Computed values

Task: estimate the rev-vdW-DF2 result for (CH3)3CNH2 adsorbed on Mo(110) with a precoverage of 10.7 NH nm⁻² (1.12 nm² cell).
Answer: minimum adsorbate–surface N–Mo distance 2.48 Å, maximum C–C bond distance in the adsorbate 1.54 Å and carbon–nitrogen bond length in the adsorbate 1.50 Å